Computed values

DFT-HSE06 predicts that interstitial C near the interface of SiO2 on 4H-SiC(1-100) (0.9 Å into the 4H-SiC from interface 1, bonded to 3 C at charge +2, bonded to 3 C + 1 Si at charge -2) (remark: one site in one model; includes a wider rearrangement of the stack; the defect moves or rebonds away from this site; this method missed its lab check) has a vertical transition level for charge +2 to +1 above the VBM of 4H-SiC of 1.34 eV, a lattice relaxation energy following the vertical +2 → +1 transition of 0.80 eV and a ΔQ (+2/+1) of 2.7 amu^½ Å.
DFT-HSE06 predicts that the carbon interstitial (C_i) in the vicinity of the Al2O3–4H-SiC(0001) interface (0.5 Å from interface 2 on the amorphous Al2O3 side, C face (000-1) of 4H-SiC, q = +2: 1 C + 3 Si bonds, q = -4: 2 Al + 1 C + 1 Si bonds) (remark: one site in one model; a metastable level; includes a wider rearrangement of the stack; its depth differs with its charge; this method missed its lab check; includes rebonding) has a vertical transition level for charge +1 to 0 above the VBM of 4H-SiC of 2.25 eV, a lattice relaxation energy following the vertical +1 → 0 transition of 1.60 eV and a ΔQ (+1/0) of 14.4 amu^½ Å.